First-principles data

RPBE predicts that diffusion of the interstitial N along the coincidence interface of C54 TiSi2(001) with Si-terminated 3C-SiC(111) (surface meshes matched 3:7, azimuthal rotation 10.7°, epitaxial strains in SiC of 1.6% and 1%, Miller indices for a < b < c) (remark: the same calculation in r2SCAN missed its lab check; an idealized interface) has a segregation energy from the same defect in bulk TiSi2 (negative if bound) of -2.38 eV.